{"formula": "C8H12F6N4O6S2Zn", "sg": "P-1, No. 2", "xc": "r²SCAN+rVV10", "single-crystal elastic constant C11 [GPa]": 15.0, "single-crystal elastic constant C12 [GPa]": 4.2, "single-crystal elastic constant C13 [GPa]": 9.5, "single-crystal elastic constant C22 [GPa]": 24.7, "single-crystal elastic constant C23 [GPa]": 12.1, "single-crystal elastic constant C33 [GPa]": 25.7}
{"formula": "Y5Zr", "sg": "Cm, No. 8", "xc": "r2SCAN", "single-crystal elastic constant C44 [GPa]": 28.9, "single-crystal elastic constant C55 [GPa]": 29.3, "single-crystal elastic constant C66 [GPa]": 30.3, "single-crystal elastic constant C15 [GPa]": -1.6, "single-crystal elastic constant C25 [GPa]": 5.3, "single-crystal elastic constant C35 [GPa]": 5.0}
{"formula": "YAg4", "sg": "I4/m, No. 87", "xc": "r2SCAN", "single-crystal elastic constant C16 [GPa]": -13.0}
{"formula": "LaYNi2Ge4", "sg": "Amm2", "xc": "r2SCAN", "single-crystal elastic constant C44 [GPa]": 58.6, "single-crystal elastic constant C55 [GPa]": 65.0, "single-crystal elastic constant C66 [GPa]": 50.9}
{"formula": "PdPt2Zn", "sg": "Cmmm", "xc": "r2SCAN", "single-crystal elastic constant C44 [GPa]": 98.6, "single-crystal elastic constant C55 [GPa]": 59.6, "single-crystal elastic constant C66 [GPa]": 89.9}
{"formula": "C14 HfAl2", "sg": "P63/mmc", "xc": "r2SCAN", "single-crystal elastic constant C11 [GPa]": 271, "single-crystal elastic constant C12 [GPa]": 54.0, "single-crystal elastic constant C13 [GPa]": 63.9, "single-crystal elastic constant C33 [GPa]": 247, "single-crystal elastic constant C44 [GPa]": 97.1}
{"formula": "La3Pd4Ge2", "sg": "C2/m, No. 12", "xc": "r2SCAN", "single-crystal elastic constant C44 [GPa]": 17.3, "single-crystal elastic constant C55 [GPa]": 30.5, "single-crystal elastic constant C66 [GPa]": 11.3, "single-crystal elastic constant C15 [GPa]": -12.3, "single-crystal elastic constant C25 [GPa]": -22.9, "single-crystal elastic constant C35 [GPa]": -9.1}
{"formula": "ScHf2Zn9", "sg": "R-3m, No. 166", "xc": "r2SCAN", "single-crystal elastic constant C11 [GPa]": 188, "single-crystal elastic constant C12 [GPa]": 66.6, "single-crystal elastic constant C13 [GPa]": 73.5, "single-crystal elastic constant C33 [GPa]": 186, "single-crystal elastic constant C44 [GPa]": 62.9, "single-crystal elastic constant C14 [GPa]": -3.2}
{"formula": "C10H16O10Zn", "sg": "P-1, No. 2", "xc": "r²SCAN+rVV10", "single-crystal elastic constant C45 [GPa]": 1.9, "single-crystal elastic constant C46 [GPa]": -0.5, "single-crystal elastic constant C56 [GPa]": 2.7}
{"formula": "Sc3FeAg", "sg": "P21/m, No. 11", "xc": "r2SCAN", "single-crystal elastic constant C11 [GPa]": 121, "single-crystal elastic constant C12 [GPa]": 51.7, "single-crystal elastic constant C13 [GPa]": 55.7, "single-crystal elastic constant C22 [GPa]": 97.0, "single-crystal elastic constant C23 [GPa]": 52.1, "single-crystal elastic constant C33 [GPa]": 116}
{"formula": "LaSc3Se6", "sg": "P21/m", "xc": "r2SCAN", "single-crystal elastic constant C11 [GPa]": 95.3, "single-crystal elastic constant C12 [GPa]": 34.9, "single-crystal elastic constant C13 [GPa]": 52.6, "single-crystal elastic constant C22 [GPa]": 120, "single-crystal elastic constant C23 [GPa]": 50.5, "single-crystal elastic constant C33 [GPa]": 120}
{"formula": "Y2Co2Ga3", "sg": "C2/m, No. 12", "xc": "r2SCAN", "single-crystal elastic constant C46 [GPa]": 0.9}
{"formula": "Y2PtAu", "sg": "Amm2, No. 38", "xc": "r2SCAN", "single-crystal elastic constant C44 [GPa]": 22.3, "single-crystal elastic constant C55 [GPa]": 40.2, "single-crystal elastic constant C66 [GPa]": 45.2}
{"formula": "RhPdGa2", "sg": "C2/m, No. 12", "xc": "r2SCAN", "single-crystal elastic constant C44 [GPa]": 69.6, "single-crystal elastic constant C55 [GPa]": 50.5, "single-crystal elastic constant C66 [GPa]": 43.9, "single-crystal elastic constant C15 [GPa]": -17.2, "single-crystal elastic constant C25 [GPa]": 22.7, "single-crystal elastic constant C35 [GPa]": -24.1}
{"formula": "ScNiPdIn", "sg": "F-43m, No. 216", "xc": "r2SCAN", "single-crystal elastic constant C11 [GPa]": 169, "single-crystal elastic constant C12 [GPa]": 113, "single-crystal elastic constant C44 [GPa]": 68.6}
{"formula": "ScZrCoSi2", "sg": "C2/m, No. 12", "xc": "r2SCAN", "single-crystal elastic constant C46 [GPa]": 1.9}
{"formula": "PrTe2Se", "sg": "Cmcm", "xc": "r²SCAN+rVV10", "single-crystal elastic constant C44 [GPa]": 14.7, "single-crystal elastic constant C55 [GPa]": 56.6, "single-crystal elastic constant C66 [GPa]": 14.6}
{"formula": "AuGaTe3", "sg": "P-1, No. 2", "xc": "r²SCAN+rVV10", "single-crystal elastic constant C44 [GPa]": 27.3, "single-crystal elastic constant C55 [GPa]": 9.8, "single-crystal elastic constant C66 [GPa]": 12.6, "single-crystal elastic constant C14 [GPa]": 7.2, "single-crystal elastic constant C15 [GPa]": 7.8, "single-crystal elastic constant C16 [GPa]": 8.2}
{"formula": "TaPt5Cu2", "sg": "I4/mmm, No. 139", "xc": "r2SCAN", "single-crystal elastic constant C11 [GPa]": 352, "single-crystal elastic constant C12 [GPa]": 178, "single-crystal elastic constant C13 [GPa]": 207, "single-crystal elastic constant C33 [GPa]": 277, "single-crystal elastic constant C44 [GPa]": 116, "single-crystal elastic constant C66 [GPa]": 120}
{"formula": "SrIn2CrF8", "sg": "P-1, No. 2", "xc": "r²SCAN+U", "single-crystal elastic constant C45 [GPa]": 0.8, "single-crystal elastic constant C46 [GPa]": 10.2, "single-crystal elastic constant C56 [GPa]": 4.5}
{"formula": "C18H20O8P2Pb", "sg": "C2, No. 5", "xc": "r²SCAN+rVV10", "single-crystal elastic constant C11 [GPa]": 39.5, "single-crystal elastic constant C12 [GPa]": 5.4, "single-crystal elastic constant C13 [GPa]": 10.7, "single-crystal elastic constant C22 [GPa]": 86.1, "single-crystal elastic constant C23 [GPa]": 11.4, "single-crystal elastic constant C33 [GPa]": 26.5}
{"formula": "Sr2MnAsO6", "sg": "I4/m", "xc": "r²SCAN+U", "single-crystal elastic constant C11 [GPa]": 327, "single-crystal elastic constant C12 [GPa]": 69.3, "single-crystal elastic constant C13 [GPa]": 111, "single-crystal elastic constant C33 [GPa]": 191, "single-crystal elastic constant C44 [GPa]": 88.7, "single-crystal elastic constant C66 [GPa]": 103}
{"formula": "SrCuGa2", "sg": "Cmcm", "xc": "r2SCAN", "single-crystal elastic constant C44 [GPa]": 25.2, "single-crystal elastic constant C55 [GPa]": 50.5, "single-crystal elastic constant C66 [GPa]": 14.9}
{"formula": "LiUO2(BO3)", "sg": "P21/c, No. 14", "xc": "r2SCAN", "single-crystal elastic constant C44 [GPa]": 43.6, "single-crystal elastic constant C55 [GPa]": 27.1, "single-crystal elastic constant C66 [GPa]": 34.5, "single-crystal elastic constant C15 [GPa]": 4.1, "single-crystal elastic constant C25 [GPa]": 4.0, "single-crystal elastic constant C35 [GPa]": -38.0}
{"formula": "Y3Ni2", "sg": "Cmmm, No. 65", "xc": "r2SCAN", "single-crystal elastic constant C44 [GPa]": 25.4, "single-crystal elastic constant C55 [GPa]": 26.6, "single-crystal elastic constant C66 [GPa]": 37.9}
{"formula": "Sr2Pd2Ga3", "sg": "C2/m", "xc": "r2SCAN", "single-crystal elastic constant C46 [GPa]": 1.0}
{"formula": "Ba2Nd2Fe4O11", "sg": "Cmmm, No. 65", "xc": "r²SCAN+U", "single-crystal elastic constant C11 [GPa]": 265, "single-crystal elastic constant C12 [GPa]": 97.9, "single-crystal elastic constant C13 [GPa]": 133, "single-crystal elastic constant C22 [GPa]": 256, "single-crystal elastic constant C23 [GPa]": 97.1, "single-crystal elastic constant C33 [GPa]": 257}
{"formula": "LiAl2PN4", "sg": "I-42m, No. 121", "xc": "r2SCAN", "single-crystal elastic constant C11 [GPa]": 307, "single-crystal elastic constant C12 [GPa]": 94.6, "single-crystal elastic constant C13 [GPa]": 161, "single-crystal elastic constant C33 [GPa]": 249, "single-crystal elastic constant C44 [GPa]": 186, "single-crystal elastic constant C66 [GPa]": 138}
{"formula": "BaSrRh2Ge2", "sg": "P4mm, No. 99", "xc": "r²SCAN+rVV10", "single-crystal elastic constant C11 [GPa]": 109, "single-crystal elastic constant C12 [GPa]": 38.0, "single-crystal elastic constant C13 [GPa]": 17.4, "single-crystal elastic constant C33 [GPa]": 24.5, "single-crystal elastic constant C44 [GPa]": 15.5, "single-crystal elastic constant C66 [GPa]": 59.5}
{"formula": "NbIrZn2", "sg": "F-43m, No. 216", "xc": "r2SCAN", "single-crystal elastic constant C11 [GPa]": 202, "single-crystal elastic constant C12 [GPa]": 194, "single-crystal elastic constant C44 [GPa]": 96.3}
{"formula": "Rh3Zn2Ge", "sg": "Cmmm", "xc": "r2SCAN", "single-crystal elastic constant C11 [GPa]": 329, "single-crystal elastic constant C12 [GPa]": 138, "single-crystal elastic constant C13 [GPa]": 154, "single-crystal elastic constant C22 [GPa]": 327, "single-crystal elastic constant C23 [GPa]": 151, "single-crystal elastic constant C33 [GPa]": 295}
{"formula": "Ca5Ti2N6", "sg": "P-1, No. 2", "xc": "r2SCAN", "single-crystal elastic constant C24 [GPa]": 1.2, "single-crystal elastic constant C25 [GPa]": 12.5, "single-crystal elastic constant C26 [GPa]": -22.8, "single-crystal elastic constant C34 [GPa]": -14.5, "single-crystal elastic constant C35 [GPa]": -5.8, "single-crystal elastic constant C36 [GPa]": -3.3}